{"compound": "aqueous conversion of [MoO3(H3SiO4)]⁻ (tetrahedral, singlet, ligand bound by 1 O, protonated at O ×3) to [MoO3(H3SiO4)(H2O)]⁻ (trigonal bipyramidal, singlet, ligand bound by 1 O, protonated at O ×3)", "system": "balanced by liquid water; ligand, in any protonation state: silicate", "method": "LC-ωPBE-D3(BJ)/SMD//B3LYP-D4 with no outer waters", "remark": "not checked against measurements", "ΔG°(25 °C) [kJ/mol]": 25.1}
{"compound": "aqueous conversion of [Zn(C2H7O7P2)(H2O)4]⁺ (octahedral, singlet, ligand bound by 2 phosphoryl O, protonated at alcohol O and phosphoryl O ×3) to [Zn(C2H7O7P2)(H2O)5]⁺ (octahedral, singlet, ligand bound by 1 phosphoryl O, protonated at alcohol O and phosphoryl O ×3)", "system": "balanced by liquid water; ligand, in any protonation state: 1-hydroxyethane-1,1-diphosphonate", "method": "ωB97M-V/SMD//B3LYP-D4 with 12 explicit outer waters and a learned potential's vibrations", "remark": "not checked against measurements; unsure by about 10 kJ/mol", "ΔG°(25 °C) [kJ/mol]": 1.0}
{"compound": "aqueous conversion of [Mn(OH)3(H2O)2]⁻ (trigonal bipyramidal, sextet) to [Mn(OH)3(H2O)]⁻ (tetrahedral, sextet)", "system": "mass-balanced with liquid-phase water", "method": "ωB97M-V/SMD//B3LYP-D4 with 12 explicit outer waters and a learned potential's vibrations", "remark": "not checked against measurements; unsure by about 10 kJ/mol", "ΔG°(25 °C) [kJ/mol]": 7.0}
{"compound": "aqueous conversion of [Ti(C2O4)(OH)(H2O)3]⁺ (distorted octahedral, singlet, ligand bound by 2 carboxyl O) to [Ti(C2O4)(OH)(H2O)4]⁺ (pentagonal bipyramidal, singlet, ligand bound by 2 carboxyl O)", "system": "balanced by liquid water; ligand, in any protonation state: oxalate", "method": "ωB97M-V/SMD//B3LYP-D4 with no outer waters", "remark": "not checked against measurements", "ΔG°(25 °C) [kJ/mol]": 11.1}
{"compound": "aqueous conversion of [Co(C6H6O7)(H2O)3] (octahedral, quartet, ligand bound by 1 alcohol OH and 2 carboxyl O, protonated at carboxyl O and coordinated alcohol O) to [Co(C6H6O7)(H2O)5] (octahedral, quartet, ligand bound by 1 carboxyl O, protonated at alcohol O and carboxyl O)", "system": "balanced by liquid water; ligand, in any protonation state: citrate", "method": "LC-ωPBE-D3(BJ)/SMD//B3LYP-D4 with no outer waters", "remark": "not checked against measurements", "ΔG°(25 °C) [kJ/mol]": 26.5}
{"compound": "the aqueous conversion of [Co(HO2)(H2O)5]²⁺ (octahedral, quintet, ligand bound by 1 O, protonated at O) to [Co(HO2)(H2O)5]²⁺ (octahedral, singlet, ligand bound by 1 O, protonated at O)", "system": "ligand, in any protonation state: peroxide", "method": "ωB97M-V/SMD//B3LYP-D4 with no outer waters", "remark": "not checked against measurements; a ligand is largely a radical, so the oxidation state is only formal", "ΔG°(25 °C) [kJ/mol]": 76.1}
{"compound": "the aqueous conversion of [Co(C4H4O6)(H2O)3] (octahedral, quartet, ligand bound by 1 alcohol OH and 2 carboxyl O, protonated at alcohol O and coordinated alcohol O) to [Co(C4H4O6)(H2O)5] (octahedral, quartet, ligand bound by 1 carboxyl O, protonated at alcohol O ×2)", "system": "balanced by liquid water; ligand, in any protonation state: L-tartrate", "method": "ωB97M-V/SMD//B3LYP-D4 with 12 explicit outer waters and a learned potential's vibrations", "remark": "not checked against measurements; unsure by about 10 kJ/mol", "ΔG°(25 °C) [kJ/mol]": 8.0}
{"compound": "aqueous conversion of [Fe(C2H6NO)(H2O)4]²⁺ (octahedral, sextet, ligand bound by 1 alcohol O and 1 amine N) to [Fe(C2H7NO)(OH)(H2O)3]²⁺ (octahedral, sextet, ligand bound by 1 alcohol OH and 1 amine N, protonated at coordinated alcohol O)", "system": "balanced by liquid water; ligand, in any protonation state: ethanolamine", "method": "LC-ωPBE-D3(BJ)/SMD//B3LYP-D4 with no outer waters", "remark": "not checked against measurements", "ΔG°(25 °C) [kJ/mol]": 1.0}
{"compound": "the aqueous conversion of [Co(C2H3O2)(H2O)5]⁺ (octahedral, quartet, ligand bound by 1 carboxyl O) to [Co(C2H3O2)(H2O)4]⁺ (octahedral, quartet, ligand bound by 2 carboxyl O)", "system": "balanced by liquid water; ligand, in any protonation state: acetate", "method": "LC-ωPBE-D3(BJ)/SMD//B3LYP-D4 with no outer waters", "remark": "not checked against measurements", "ΔG°(25 °C) [kJ/mol]": -2.8}
{"compound": "aqueous conversion of [CrCl2(OH)3(H2O)]²⁻ (octahedral, quartet) to [CrCl2(OH)3]²⁻ (square pyramidal, quartet)", "system": "mass-balanced with liquid-phase water", "method": "PBE0-D3(BJ)/SMD//B3LYP-D4 with no outer waters", "remark": "not checked against measurements", "ΔG°(25 °C) [kJ/mol]": 9.2}
{"compound": "aqueous conversion of [Ba(H2O)9]²⁺ (capped square antiprismatic, singlet) to [Ba(H2O)8]²⁺ (square antiprismatic, singlet)", "system": "mass-balanced with liquid-phase water", "method": "r²SCAN-D4/SMD//B3LYP-D4 with no outer waters", "remark": "not checked against measurements", "ΔG°(25 °C) [kJ/mol]": -2.4}
{"compound": "aqueous conversion of [Ba(C6H5O7)(H2O)5]⁻ (dodecahedral, singlet, ligand bound by 1 alcohol OH and 2 carboxyl O, protonated at coordinated alcohol O) to [Ba(C6H5O7)(H2O)7]⁻ (capped square antiprismatic, singlet, ligand bound by 2 carboxyl O, protonated at alcohol O)", "system": "balanced by liquid water; ligand, in any protonation state: citrate", "method": "ωB97M-V/SMD//B3LYP-D4 with 12 explicit outer waters and a learned potential's vibrations", "remark": "not checked against measurements; unsure by about 10 kJ/mol", "ΔG°(25 °C) [kJ/mol]": 5.0}
{"compound": "aqueous conversion of [InF(H2O)5]²⁺ (octahedral, singlet) to [InF(H2O)7]²⁺ (dodecahedral, singlet)", "system": "mass-balanced with liquid-phase water", "method": "LC-ωPBE-D3(BJ)/SMD//B3LYP-D4 with no outer waters", "remark": "not checked against measurements", "ΔG°(25 °C) [kJ/mol]": 49.9}
{"compound": "aqueous conversion of [MnCl(H2O)5]⁺ (octahedral, sextet) to [MnCl(H2O)4]⁺ (trigonal bipyramidal, sextet)", "system": "mass-balanced with liquid-phase water", "method": "PBE0-D3(BJ)/SMD//B3LYP-D4 with no outer waters", "remark": "not checked against measurements", "ΔG°(25 °C) [kJ/mol]": 6.8}
{"compound": "aqueous conversion of [Ce(C2O4)2(H2O)4]⁻ (dodecahedral, doublet, ligand bound by 4 carboxyl O) to [Ce(C2O4)2(H2O)3]⁻ (capped octahedral, doublet, ligand bound by 4 carboxyl O)", "system": "balanced by liquid water; ligand, in any protonation state: oxalate", "method": "LC-ωPBE-D3(BJ)/SMD//B3LYP-D4 with no outer waters", "remark": "not checked against measurements", "ΔG°(25 °C) [kJ/mol]": -3.9}
{"compound": "aqueous conversion of [Sn(SO4)(OH)2(H2O)3] (octahedral, singlet, ligand bound by 1 sulfuryl O) to [Sn(SO4)(OH)2(H2O)2] (octahedral, singlet, ligand bound by 2 sulfuryl O)", "system": "balanced by liquid water; ligand, in any protonation state: sulfate", "method": "LC-ωPBE-D3(BJ)/SMD//B3LYP-D4 with no outer waters", "remark": "not checked against measurements", "ΔG°(25 °C) [kJ/mol]": 11.4}
{"compound": "the aqueous conversion of [VF3(H2O)3]⁻ (octahedral, quartet) to [VF3(H2O)2]⁻ (square pyramidal, quartet)", "system": "balanced by liquid water", "method": "ωB97M-V/SMD//B3LYP-D4 with no outer waters", "remark": "not checked against measurements", "ΔG°(25 °C) [kJ/mol]": 16.0}
{"compound": "aqueous conversion of [Bi(OH)4]⁻ (seesaw, singlet) to [Bi(OH)4(H2O)]⁻ (square pyramidal, singlet)", "system": "mass-balanced with liquid-phase water", "method": "ωB97M-V/SMD//B3LYP-D4 with 12 explicit outer waters and a learned potential's vibrations", "remark": "not checked against measurements; unsure by about 10 kJ/mol", "ΔG°(25 °C) [kJ/mol]": 5.0}
{"compound": "aqueous conversion of [In(C2H7NO)(OH)(H2O)3]²⁺ (distorted octahedral, singlet, ligand bound by 1 alcohol OH and 1 amine N, protonated at coordinated alcohol O) to [In(C2H7NO)(OH)(H2O)4]²⁺ (octahedral, singlet, ligand bound by 1 amine N, protonated at alcohol O)", "system": "balanced by liquid water; ligand, in any protonation state: ethanolamine", "method": "LC-ωPBE-D3(BJ)/SMD//B3LYP-D4 with no outer waters", "remark": "not checked against measurements", "ΔG°(25 °C) [kJ/mol]": 19.6}
{"compound": "aqueous conversion of [RuO2F(OH)(H2O)] (trigonal bipyramidal, triplet) to [RuOF(OH)3] (trigonal bipyramidal, singlet)", "system": "mass-balanced with liquid-phase water", "method": "ωB97M-V/SMD//B3LYP-D4 with 12 explicit outer waters and a learned potential's vibrations", "remark": "not checked against measurements; unsure by about 10 kJ/mol", "ΔG°(25 °C) [kJ/mol]": 39.0}
{"compound": "aqueous conversion of [BiF(OH)(H2O)3]⁺ (square pyramidal, singlet) to [BiF(OH)(H2O)5]⁺ (pentagonal bipyramidal, singlet)", "system": "mass-balanced with liquid-phase water", "method": "ωB97M-V/SMD//B3LYP-D4 with 12 explicit outer waters and a learned potential's vibrations", "remark": "not checked against measurements; unsure by about 10 kJ/mol", "ΔG°(25 °C) [kJ/mol]": 9.0}
{"compound": "aqueous conversion of [HfCl5(H2O)]⁻ (octahedral, singlet) to [HfCl5(H2O)2]⁻ (pentagonal bipyramidal, singlet)", "system": "mass-balanced with liquid-phase water", "method": "LC-ωPBE-D3(BJ)/SMD//B3LYP-D4 with no outer waters", "remark": "not checked against measurements", "ΔG°(25 °C) [kJ/mol]": 26.9}
{"compound": "aqueous conversion of [MoO2(C6H5O3)(OH)(H2O)] (distorted octahedral, singlet, ligand bound by 1 carbonyl O and 1 phenolic O) to [MoO2(C6H5O3)(OH)] (trigonal bipyramidal, singlet, ligand bound by 1 carbonyl O and 1 phenolic O)", "system": "balanced by liquid water; ligand, in any protonation state: maltolate", "method": "ωB97M-V/SMD//B3LYP-D4 with no outer waters", "remark": "not checked against measurements", "ΔG°(25 °C) [kJ/mol]": 3.6}
{"compound": "aqueous conversion of C4H5O6⁻ (singlet, protonated at alcohol O ×2 and carboxyl O) to C4H5O6⁻ (singlet, closed by a hydrogen bond from an acidic OH to another of its oxygens, protonated at alcohol O ×2 and carboxyl O)", "system": "ligand, in any protonation state: L-tartrate", "method": "LC-ωPBE-D3(BJ)/SMD//B3LYP-D4 with no outer waters", "remark": "not checked against measurements", "ΔG°(25 °C) [kJ/mol]": -13.7}